Calculated properties

Q: What does r2SCAN+rVV10 give for the Ti interstitial (Ti_i) in 2H-WSe2?
A: The Bader charge of the Ti atom in charge state +2 is 1.38 e and the Bader charge of the Ti atom in charge state +1 is 1.19 e.

Q: What does r2SCAN+rVV10 give for a top Ti atom (originally bonded to 5 O) carrying 1 HCOO (the surface has 1 H on its O atoms) on bare anatase TiO2(101) (1.55 nm² cell)?
A: The net Bader charge on the Ti atom is 2.35 e, the sum of the Bader charges of the ligands is -0.67 e, the displacement of the Ti atom toward the vacuum is 0.21 angstrom, the shortest Ti–surface bond length is 1.82 angstrom and the remaining surface coordination of the Ti atom, ligands excluded is 5.